Calculations on cubic potassium metaaluminate with r2SCAN yield a mass per unit volume of 2.56 g/cm3, a signed distance to the hull of all other phases (positive above) of 80 meV/atom and a cohesive energy (E_coh) of 5.26 eV atom⁻¹. With r2SCAN, we obtain for orthorhombic PtTi₂N (space group Cmcm) a mass per unit volume of 10.02 g/cm3, a signed distance to the hull of all other phases (positive above) of 22 meV/atom, a cohesive energy (E_coh) of 6.41 eV atom⁻¹ and a total DOS at the Fermi energy of 0.46 per eV per atom. With r2SCAN, we obtain for RbNi4Sb2 (space group R-3m) a mass per unit volume of 6.76 g/cm3, a signed distance to the hull of all other phases (positive above) of 13 meV/atom, a cohesive energy (E_coh) of 3.70 eV atom⁻¹ and a total DOS at the Fermi energy of 0.67 per eV per atom. With r2SCAN, we obtain for orthorhombic Sn₃Ba₇O₂ (space group Cmmm) a mass per unit volume of 5.57 g/cm3, a signed distance to the hull of all other phases (positive above) of 88 meV/atom, a cohesive energy (E_coh) of 3.88 eV atom⁻¹ and a total DOS at the Fermi energy of 0.18 per eV per atom. Calculations on tetragonal Ta₅Se₂ (space group I4/mmm) with rev-vdW-DF2 yield a mass per unit volume of 13.42 g/cm3, a signed distance to the hull of all other phases (positive above) of 3 meV/atom and a total DOS at the Fermi energy of 0.64 per eV per atom. Calculations on hexagonal TaScN₂ (space group P6₃/mmc) with r2SCAN yield a mass per unit volume of 9.83 g/cm3, a signed distance to the hull of all other phases (positive above) of -77 meV/atom, a cohesive energy (E_coh) of 7.26 eV atom⁻¹ and a total DOS at the Fermi energy of 0.01 per eV per atom. With r2SCAN+rVV10, we obtain for CeMgSbN (space group P4/nmm) a mass per unit volume of 5.89 g/cm3, a signed distance to the hull of all other phases (positive above) of 45 meV/atom and a cohesive energy (E_coh) of 4.58 eV atom⁻¹. With r2SCAN+rVV10, we obtain for monoclinic SnCdAg₂SeS₃ (space group Cm) a mass per unit volume of 5.18 g/cm3, a signed distance to the hull of all other phases (positive above) of 23 meV/atom and a cohesive energy (E_coh) of 3.28 eV atom⁻¹. With r2SCAN, we obtain for Ti2SnC MAX phase (space group P63/mmc) a mass per unit volume of 6.32 g/cm3, a signed distance to the hull of all other phases (positive above) of -40 meV/atom, a cohesive energy (E_coh) of 5.86 eV atom⁻¹ and a total DOS at the Fermi energy of 0.43 per eV per atom. Experimentally, it has a density of 6.36 g/cm³ (211 MAX phase, theoretical density from lattice parameters). Calculations on trigonal Ag₂CaTe₂ (space group P-3m1) with r2SCAN yield a mass per unit volume of 6.15 g/cm3, a signed distance to the hull of all other phases (positive above) of 16 meV/atom and a cohesive energy (E_coh) of 3.29 eV atom⁻¹. With r2SCAN, we obtain for cubic Mg₂PbO₄ (space group Fd-3m) a mass per unit volume of 6.39 g/cm3, a signed distance to the hull of all other phases (positive above) of -2 meV/atom and a cohesive energy (E_coh) of 4.63 eV atom⁻¹. With r2SCAN, we obtain for rhombohedral Mg₃TeO₆ (magnesium orthotellurate) (space group R-3) a mass per unit volume of 4.47 g/cm3, a signed distance to the hull of all other phases (positive above) of -49 meV/atom and a cohesive energy (E_coh) of 4.78 eV atom⁻¹. Experimentally, Mg3TeO6 (R-3) has a density of 4.45 g/cm³ (single crystal, X-ray density, X-ray diffraction).